Computed values

MgGe2 [No. 166]
functional: DFT (PBEsol)
θ_D from elastic constants: 303.3 K

ZrMnO4 [No. 14], same cell size and shape as TiMnO4
functional: hybrid DFT (HSE06)
computed min. direct gap: 2.739 eV
maximum site-projected spin moment: 2.810 μ_B

Ti2Cu3Ga [No. 65]
functional: BLYP
DOS near E_F (about ±0.2 eV): 1.028 states/eV per atom
spin polarization near E_F: 15.31 %
maximum site-projected spin moment: 0.710 μ_B

ordered MgGe0.5Si0.5O3 [No. 9], under uniaxial strain of -1.2% in the [001] direction
functional: MACE-MPA-0 (machine-learned potential)
total energy per atom referenced to zero strain: 0.926 meV per atom
uniaxial stress (tension positive): -2.264 GPa

LaFeSi [No. 129], +1.5% (100) biaxial strain
functional: r²SCAN+SOC
volume: 20.5 Å3/atom

Ni6SiGe [I4/mmm]
functional: DFT (r2SCAN)
volume: 10.7 Å3/atom

LiAg2TaSe4 [No. 16]
functional: DFT (r2SCAN)
total-energy difference E − E(ordered P-42m): 53.88 meV per atom

SrIr2In9 [P6/mmm]
functional: MACE-MPA-0 (machine-learned potential)
remark: without LO-TO splitting
maximum zone-center phonon frequency (no LO-TO splitting): 211 cm^-1